We ran sX-LDA on a (100) slab of ScTaO4 (scandium tantalate) (space group Pmn21) (7.8 Å thin film) and found that its theoretical Eg is 5.78 eV.